Calculated properties

[scalar-relativistic r2SCAN] an isolated pair of neutral Fe and Te atoms, lowest electronic state found, relative to the separate atoms (remark: not checked against measurements): interatomic potential at 0.3 Å = 8463.0 eV, interatomic potential at 0.35 Å = 5718.6 eV, interatomic potential at 0.4 Å = 4001.1 eV, interatomic potential at 0.45 Å = 2887.7 eV, interatomic potential at 0.5 Å = 2081.2 eV, interatomic potential at 0.6 Å = 1111.8 eV
[PBEsol + non-self-consistent spin-orbit coupling on rescaled r2SCAN geometries] Ir (iridium) (space group #225), freestanding (100) thin film (t = 0.77 nm), 4-atomic-layer slab, ordered O adsorption on the top side at a coverage of 6.7 × 10¹⁴ atoms/cm², conduction along [011] at 300 K (remark: not checked against measurements): ballistic conductance normalised to width = 11.9 G₀/nm, G_ballistic/A = 1.20 ×10¹⁵ S/m², conductance per unit cross section relative to bulk in the ballistic limit = 0.618, conductivity relative to bulk at the same constant relaxation time = 0.325, ballistic conductance ratio G/G_clean (same crystallographic direction) = 0.642
[vdW-DF2] aniline adsorbed on W(110), with half a layer of O in threefold hollows (2×1), coverage 0.88 per nm², intact: shortest interfacial N-W bond, adsorbate N to substrate W = 2.48 angstrom
[rev-vdW-DF2] conversion of RhCl(CO)2(g) + 1/6 Al(CH3)3(g) to Rh(s) + 1/6 AlCl3(g) + 1/2 CH3Cl(g) + 2 CO(g) (remark: this method missed its lab check, putting depositions too far uphill): ΔE_el for the reaction = 0.05 eV, Gibbs reaction energy at 200 °C, all gases at 1 bar each = -0.84 eV, Gibbs reaction energy at 300 °C, all gases at 1 bar each = -1.01 eV, Gibbs reaction energy at 400 °C, all gases at 1 bar each = -1.17 eV
[HSE06 ΔSCF on r2SCAN geometries] amorphous indium gallium zinc oxide with an atomic ratio of In:Ga:Zn = 3:1:2, O atom (neighbours Zn at 1.99 Å (which has 5 O), In at 2.06 Å (5 O), In at 2.19 Å (6 O); 2.74 Å from the defect) at interstitial H (charge -1; as H on metal; nearest metals Ga at 1.6 Å, In at 2.2 Å, Zn at 3.2 Å, Zn at 3.3 Å and Zn at 3.3 Å) (remark: not checked against measurements; a learned potential made the glass; usually not the lowest form at this charge; without the cell's charged background, about 0.2 eV higher per unit of positive charge): O 1s core-level binding energy shift relative to the O average in the defect-free film = -0.80 eV
[ωB97M-V without VV10//ωB97X-D3(BJ)] gaseous CI3, name: triiodomethyl radical (remark: not checked against measurements): mean static electronic polarisability = 17.4 Å³
[HSE] ZrO2:(Sc,F) in the polar Pca2₁ phase, 12.5% cation-site Sc and 6.25% anion-site F, cell and ions relaxed to zero stress, single Zr28Sc4O60F4 SQS cell, single-domain state, 1 along the long axis, 3 along P measured from the fluorite phase (remark: not checked against measurements): piezoelectric strain coefficient d33 = -1.1 pm/V, piezoelectric strain coefficient d31 = -4.2 pm/V, piezoelectric strain coefficient d32 = -2.5 pm/V, piezoelectric strain coefficient d15 = -4.7 pm/V, piezoelectric strain coefficient d24 = 5.9 pm/V, d33,f (clamped film, along c) = -2.95 pm/V
[LAK ΔSCF on r2SCAN geometries] monoclinic HfO2(010) film with W(110) top and bottom electrodes and 5.6 × 10¹⁴ cm⁻² of extra oxygen, W atom (bonded to 1 O at 2.41 Å, 8 W at 2.57 to 3.22 Å and 1 Al at 2.69 Å; bonded to the added Al; in the electrode's outer plane) at Al on W's site (in the electrode's outer plane) in a stack (remark: atoms' shifts narrowly missed their lab check; one small model of the interface): defect-induced shift in the W 4f binding energy of the same atom = -0.26 eV
[HSE06 on r2SCAN+rVV10 geometries] Pca2₁ HfO2 with Zr on 25% of cation sites, the dopants filling neighbouring cation planes one after another along b, Hf24Zr8O64 cell relaxed to zero stress, P reversal in 32 f.u., lowest-energy path obtained with no constraints imposed (remark: not checked against measurements): energy barrier to polarisation reversal, ΔE_b = 71.9 meV per formula unit
[GGA-PBEsol] tetragonal (P42/nmc) ZrO2 with Ca on 3.12% of the cation sites and compensating vacancies on 1.56% of the O sites, clamped to the polar phase's (111) plane at -2% biaxial strain, in its own lowest orientation, one quasi-random Zr31CaO63 cell (remark: not checked against measurements): calculated E_g (counting any defect levels) = 3.95 eV
[rev-vdW-DF2] dissociation of adsorbed Ni(CH2CHCH2) into adsorbed Ni and adsorbed CH2CHCH2 on the mixed Al/Ni-terminated NiAl(110) surface (remark: this method missed its lab check): E_a from the adsorbed reactant = 1.26 eV
[r²SCAN] anatase titanium dioxide, defect pair of interstitial H and interstitial H, charge +2, C2h symmetry, local vibrational mode: the 2nd highest of 4, shared by the defect's H and H: deuterium isotope shift of the vibrational frequency in the harmonic approximation (both defect H atoms replaced by D) = -974.3 cm⁻¹, H/D wavenumber ratio in the harmonic approximation on deuteration of both of the defect's hydrogen atoms = 1.375, change in harmonic vibrational frequency on ¹⁸O labelling of one ¹⁶O lying 0.98 Å from the H of the defect = -10.7 cm⁻¹
[HSE06 + Boltzmann transport with a constant mean free path] Rh2Si (space group #62), r2SCAN-optimized geometry with lattice parameters b < a < c (remark: the same calculation in r2SCAN missed its lab check): Hall carrier concentration n_H at 295 K (from the magnitude of the mean R_H) = 3.01 ×10²² cm⁻³, Hall mobility per nm of mean free path at 295 K = 1.29 cm²/Vs
[r2SCAN-D4//ωB97X-D3(BJ)] dissociative electron attachment to gas-phase BiOF yielding F⁻ and BiO (remark: not checked against measurements): thermochemical threshold at 0 K = 0.69 eV
[r2SCAN+rVV10] GaN(0001), with three Cl for every four top Ga atoms, etch step *GaCl + HCl(g) → *GaCl-Cl + H (on 1 N) (HCl splitting its H-Cl bond), starting geometry around one N atom: N-Ga bonds of 1.93, 1.94, 1.95 and 1.98 Å, in a cell of 1.05 nm² (remark: the polar slab has an unscreened field; the saddle covers only a later part of the step): zero-point energy contribution to the activation energy from the adsorbed state = -0.05 eV, ZPE correction to E_TS (referenced to separated reactants) = -0.02 eV
[r²SCAN] amorphous indium gallium zinc oxide with an atomic ratio of In:Ga:Zn = 2:1:3, In atom (neighbours O at 2.10, 2.12, 2.14, 2.15 and 2.20 Å; nearest metal Zn at 3.04 Å), pristine, quenched model 2 (remark: not checked against measurements; a learned potential made the glass): initial-state chemical shift of the In 1s binding energy from its mean in the defect-free film = 0.32 eV
[PBE0-D3(BJ)//ωB97X-D3(BJ)] gas-phase dissociative ionization e⁻ + SnMe3(OH) → SnMe3 + OH⁺ + 2 e⁻ (remark: not checked against measurements): thermochemical threshold at 0 K = 16.90 eV
[r2SCAN+rVV10//rev-vdW-DF2] dissociation of surface-bound cyclo[CH(SiH2)CHCHCHCH] into cyclo[CH(SiH)CHCHCHCH]* and H* on CoSi2(111) terminated by Si (remark: the same calculation in rev-vdW-DF2 missed its lab check): E_a from the adsorbed reactant = 0.31 eV
[LAK ΔSCF on r2SCAN geometries] amorphous indium gallium zinc oxide with an atomic ratio of In:Ga:Zn = 3:2:1, O atom (neighbours Ga at 1.89 Å (which has 4 O), In at 2.10 Å (5 O), In at 2.13 Å (4 O); 2.52 Å from the defect) at interstitial H (charge -1; as H on metal; nearest metals Zn at 1.8 Å, In at 1.9 Å, Ga at 2.9 Å, Zn at 3.1 Å and In at 3.1 Å) (remark: not checked against measurements; a learned potential made the glass; usually not the lowest form at this charge; without the cell's charged background, about 0.2 eV higher per unit of positive charge): O 1s core-level binding energy shift relative to the O average in the defect-free film = -0.27 eV
[ωB97M-V/SMD//B3LYP-D4] aqueous reaction Si(NH2)2NH(SiH2NH) (ring cluster model of silicon nitride) + HF2⁻ with Si–N cleavage at Si(NH2)2-NH, extra explicit waters: 3, etchant: 1 M, mechanism: associative (remark: this method missed its lab check; the change with temperature is unreliable; ωB97M-V's Si-N barriers are far below those from measured etch rates): ΔG‡ at 80 °C (maximum rise in G from the reactants or any prior minimum) = 47.7 kJ mol⁻¹, log10 of the per-bond transition state theory rate in s⁻¹ at 80 °C in 1 M etchant = 5.8
[HSE06 (relaxed in HSE06)] N occupying the oxygen site in amorphous 1:1:4 In-Ga-Zn oxide, oxygen site, original nearest neighbors: Ga 1.82 Å, Zn 1.89 Å, Zn 1.92 Å (remark: a learned potential made the glass; not checked against measurements, and a related check on crystals missed; one site in one model): effective Hubbard correlation energy U of the defect = 1.84 eV
[GGA-PBEsol] Al (aluminum) (space group #225), (112) surface plane, miscut from (111), without reconstruction (remark: not checked against measurements): workfunction = 4.20 eV [measured: Al (fcc, Fm-3m): work function 4.08 eV]
[r2SCAN+rVV10] Al_3/m-HfO2(-111) (clean surface), lowest-energy structure found, unreacted with the surface (remark: this method missed its lab check; rests on an intact structure that is metastable against reacting with the surface): energy per atom to break the cluster up completely into isolated adatoms on the surface = 0.32 eV, detachment energy of one atom to an isolated adatom = 0.74 eV
[PBE0-D3(BJ) on r2SCAN+rVV10 geometries] amorphous silicon oxycarbide with 9% C and no H (modelled as Si42C10O64), reaction Si-O + H2O → Si-OH + H-O of one molecule with one Si-O bond, mean over 3 typical bonds (remark: barely checked against measurements; the glass is a bond-switching model; probably about 0.2 eV too low, to judge by coupled cluster on molecules; at some sites the attacked bond doesn't fully break): saddle-point energy (isolated molecule + pristine glass taken as zero) = 1.60 eV
[r2SCAN+rVV10] fluorinated ZnO(10-10) in the wurtzite structure, 11.9×10¹⁴ F/cm², ligand transfer F* + GaCl3 → Cl* + GaFCl2, which hands Cl to a top Zn atom (originally bonded to 4 F and 1 O), in-plane supercell area: 1.34 nm2 (remark: the surface is metastable, as it has a lower form): Bader charge of the reacting F atom at the transition state = -0.78 e, Bader charge of the reacting Ga atom at the transition state = 1.82 e, Bader charge of the reacting Cl atom at the transition state = -0.57 e
[PBEsol on r2SCAN geometries] one extra Sb atom in organosilicate glass (SiCOH) with a 1:1 methyl:Si ratio, defect charge +1, E_F at mid-gap, mean over cells (lowest-energy site in each) (remark: not checked against measurements; the glass is a bond-switching model): solution energy referenced to bulk Sb = 2.98 eV, incorporation energy relative to an isolated Sb atom = -0.12 eV
[B2GP-PLYP-D3(BJ)//ωB97X-D3(BJ)] gas-phase ion-pair formation e⁻ + AlEt3 → AlEt2⁺ + C2H5⁻ + e⁻ (remark: not checked against measurements): thermochemical threshold at 0 K = 9.52 eV
[rev-vdW-DF2] the reaction HCOOH* + F* → HCOO* + HF* on Ru(0001) (remark: this method missed its lab check; a lower minimum lies just before the saddle; the top lies below the separated reactants or products): E_a relative to separately adsorbed reactants = -0.11 eV
[r2SCAN+rVV10] SiF2 on clean NiSi(010) (Pnma setting, b the shortest axis), coverage 0.89 per nm², reacted: split into SiF (on Ni and Si) and F (on Si), 1 Si-F bond opened (remark: not checked against measurements; the thin slab distorts; the surface is metastable, as it has a lower form; other products may be lower): energy change on reactive adsorption of the gas-phase molecule (negative if exothermic) = -3.14 eV
[r2SCAN+rVV10] short-circuited metal-insulator-metal stack (metal: Pd(111), insulator: wurtzite ZnO(0001)), single-domain film of 8 cation layers, sharp interfaces, fcc Pd electrodes strained to the film lattice, layer 1 at the interface P points away from (remark: not checked against measurements): out-of-plane component of the cation–anion relative polar displacement for cation layer 7 = 0.63 angstrom, out-of-plane component of the cation–anion relative polar displacement for cation layer 8 = 0.69 angstrom
[ωB97M-V/SMD//B3LYP-D4 with 12 explicit outer waters and a learned potential's vibrations] the aqueous conversion of [NbO(C2H6O7P2)(OH)(H2O)2] (octahedral, singlet, ligand bound by 2 phosphoryl O, protonated at alcohol O and phosphoryl O ×2) to [Nb(C2H6O7P2)(OH)3(H2O)] (octahedral, singlet, ligand bound by 2 phosphoryl O, protonated at alcohol O and phosphoryl O ×2), balanced by liquid water; ligand, in any protonation state: 1-hydroxyethane-1,1-diphosphonate (remark: not checked against measurements; unsure by about 10 kJ/mol; a species often fell apart among outer waters): standard Gibbs free energy change at 25 °C = 15.0 kJ mol⁻¹
[harmonic free energies on rev-vdW-DF2] PF3 adsorbed on Al/Ru-terminated RuAl(110), periodic surface cell of 1.01 square nanometres (remark: not checked against measurements; rough, and ignores reactions): equilibrium adlayer density at 200 °C in 10 Pa PF3 = 3.9 per nm², equilibrium adlayer density at 300 °C in 10 Pa PF3 = 3.9 per nm², equilibrium adlayer density at 400 °C in 10 Pa PF3 = 3.9 per nm²